DFT results

At the PET-MAD-S 1.6+D3(BJ) (machine-learned potential) level, 3R-molybdenum(IV) sulfide (No. 160) ((0001) in-plane biaxial strain of -0.5%) shows a strain energy of 0.854 meV atom⁻¹ and a mean in-plane stress (negative in compression) of -1.583 GPa.

At the PET-MAD-S 1.6 (machine-learned potential) level, ordered Ta0.25Nb0.75C (No. 25) ((100) in-plane biaxial strain of +1.2%) shows a strain energy of 5.699 meV atom⁻¹ and a mean in-plane stress (negative in compression) of 6.463 GPa.

At the PET-OMAD-S+D3(BJ) (machine-learned potential) level, NaLiNb2O6 (No. 146) ((11-20) in-plane biaxial strain of +0.8%) shows a strain energy of 0.984 meV atom⁻¹ and a mean in-plane stress (negative in compression) of 1.765 GPa.

According to PET-OMAD-S+D3(BJ) (machine-learned potential), ordered Ga0.5Al0.5Sb (No. 160) (under biaxial strain of -3% in the (0001) plane, other dimensions fixed) has a strain energy of 22.15 meV atom⁻¹ and a mean in-plane stress (negative in compression) of -4.523 GPa.

At the GGA-PBEsol level, rutile MgF2 (P42/mnm) (-1.5% uniaxial strain along [100]) shows a strain energy of 0.660 meV atom⁻¹ and a uniaxial stress (tension positive) of -1.074 GPa.

At the PBE+D4 level, ordered Ga0.5Al0.5 (No. 166) ((0001) in-plane biaxial strain of -3%) (remark: doubtful: the k-mesh, or the interpolation on it, may be too coarse) shows a strain energy of 2.091 meV atom⁻¹ and a mean in-plane stress (negative in compression) of -1.043 GPa.

According to PET-OMat-S (machine-learned potential), ZrAgSi2 (No. 129) (sheared by +1.8% between the [110] and [001] axes) has a strain energy of 1.289 meV atom⁻¹ and a shearing stress of 1.327 GPa.

At the rigid-ion Morse (force field) level, MgZn2O3 (No. 36) ((001) in-plane biaxial strain of -1.5%) shows a strain energy of 2.941 meV atom⁻¹ and a mean in-plane stress (negative in compression) of -2.751 GPa.

At the GGA-PBEsol level, ZnInAlO4 (No. 74) (uniaxial [010] strain of -1.5%) shows a strain energy of 1.564 meV atom⁻¹ and a uniaxial stress (tension positive) of -3.043 GPa.

At the MACE-MPA-0 (machine-learned potential) level, ordered Ge0.125Si0.875 (No. 160) ((0001) in-plane biaxial strain of -2.25%) shows a strain energy of 13.05 meV atom⁻¹ and a mean in-plane stress (negative in compression) of -4.596 GPa.

At the GGA-PBE level, ordered Ga0.5Al0.5N (No. 156) (under biaxial strain of -2.4% in the (0001) plane, other dimensions fixed) shows a strain energy of 20.19 meV atom⁻¹ and a mean in-plane stress (negative in compression) of -12.50 GPa.

According to Tersoff (force field), CSi3 (No. 156) (sheared by +3.6% between the [0001] and [1-100] axes) has a strain energy of 3.964 meV atom⁻¹ and a shearing stress of 2.449 GPa.

According to PET-OMAD-S (machine-learned potential), ordered Sn0.1Si0.4Ge0.5 (No. 44) ((001) in-plane biaxial strain of +2%) has a strain energy of 5.859 meV atom⁻¹ and a mean in-plane stress (negative in compression) of 2.046 GPa.

At the rigid-ion Morse (force field) level, BaSrTi2O6 (BST 50/50) (No. 8) (under biaxial strain of +3% in the (001) plane, other dimensions fixed) (remark: doubtful) shows a strain energy of 23.28 meV atom⁻¹ and a mean in-plane stress (negative in compression) of 9.199 GPa.

According to GGA-PBEsol, CaH12O6Br2 (No. 150) (uniaxial [0001] strain of -1%) has a strain energy of 0.202 meV atom⁻¹ and a uniaxial stress (tension positive) of -0.297 GPa.

At the GGA-PBE level, ordered InP0.625As0.375 (No. 6) (+2.4% strain along [100], no Poisson relaxation) shows a strain energy of 4.656 meV atom⁻¹ and a uniaxial stress (tension positive) of 2.384 GPa.

According to Stillinger-Weber (force field), Cd2Zn3SeTe4 (No. 160) (uniaxial [1-100] strain of -0.8%) has a strain energy of 0.391 meV atom⁻¹ and a uniaxial stress (tension positive) of -0.509 GPa.

At the GGA-PBEsol level, ZrTiSn2S8 (C2/m) (-1.2% biaxial strain in the (001) plane) shows a strain energy of 2.361 meV atom⁻¹ and a mean in-plane stress (negative in compression) of -1.222 GPa.

According to GGA-PBEsol, a 2D sheet of Sn6MgZnO8 (+1% in-plane biaxial strain) has a strain energy of 1.501 meV atom⁻¹ and an avg. in-plane σ2D (tension > 0) of 0.831 N/m.

At the PET-OMat-S (machine-learned potential) level, a 2D sheet of TiBr3 (titanium(III) bromide) (uniaxially strained by +1.5% along a shortest lattice vector, transverse dimensions unchanged) shows a strain energy of -0.351 meV atom⁻¹ and a uniaxial stress (tension positive) of 0.148 N/m.

According to LDA, HfSiC2 (No. 186) ((0001) in-plane biaxial strain of +0.5%) has a strain energy of 0.684 meV atom⁻¹ and a mean in-plane stress (negative in compression) of 1.747 GPa.

According to MACE-MPA-0 (machine-learned potential), ordered GeS0.5Te0.5 (No. 8) ((100) in-plane biaxial strain of -1%) has a strain energy of 1.030 meV atom⁻¹ and a mean in-plane stress (negative in compression) of -0.653 GPa.

At the GGA-PBEsol level, NaBaCeAsO6 (No. 216) ((001) in-plane biaxial strain of -3%) shows a strain energy of 27.98 meV atom⁻¹ and a mean in-plane stress (negative in compression) of -11.46 GPa.

At the non-SCC DFTB (tight binding) level, SiO2 (silicon(IV) oxide) (No. 180) (under biaxial strain of +1% in the (0001) plane, other dimensions fixed) shows a strain energy of 2.447 meV atom⁻¹ and a mean in-plane stress (negative in compression) of 2.969 GPa.

According to PET-OMat-S (machine-learned potential), InAlPAs (No. 160) ((0001) in-plane biaxial strain of +1%) has a strain energy of 2.036 meV atom⁻¹ and a mean in-plane stress (negative in compression) of 1.276 GPa.

At the LDA level, ordered Sn0.25Si0.75C (No. 215) (uniaxial [111] strain of -0.5%) shows a strain energy of 0.416 meV atom⁻¹ and a uniaxial stress (tension positive) of -2.377 GPa.

At the GFN1-xTB (tight binding) level, zinc-blende GaAs (F-43m) (+4.5% shear strain between [110] and [001]) shows a strain energy of 5.569 meV atom⁻¹ and a shearing stress of 1.673 GPa.

According to PET-OMat-S (machine-learned potential), TlGaSeTe (Fmmm) (+2% uniaxial strain along [100], other dimensions held) has a strain energy of 2.531 meV atom⁻¹ and a uniaxial stress (tension positive) of 1.330 GPa.

According to PET-MAD-S 1.6 (machine-learned potential), Sr4RhSbO8 (No. 12) (uniaxial [010] strain of +0.75%) has a strain energy of 0.591 meV atom⁻¹ and a uniaxial stress (tension positive) of 1.733 GPa.

At the PBE+D3(BJ) level, ordered In0.5Ga0.5S (No. 187) ((0001) in-plane biaxial strain of +4.5%) shows a strain energy of 28.38 meV atom⁻¹ and a mean in-plane stress (negative in compression) of 4.030 GPa.

According to PET-OMat-S (machine-learned potential), LiAg3 (No. 194) (under biaxial strain of +3% in the (0001) plane, other dimensions fixed) has a strain energy of 12.69 meV atom⁻¹ and a mean in-plane stress (negative in compression) of 3.656 GPa.

At the GGA-PBEsol level, Sc2GaN3 (No. 139) (uniaxial [001] strain of -1.2%) shows a strain energy of 1.506 meV atom⁻¹ and a uniaxial stress (tension positive) of -3.667 GPa.